| formula | symmetry | case | method | result |
|---|---|---|---|---|
| CoSn2 | I4/mcm | (100) surface, 12.6 Å film | DFT (r2SCAN) | workfunction 4.37 eV |
| Mg4Se3O | Pm-3m, #221 | - | ωB97X | computed electronic band gap 7.10 eV |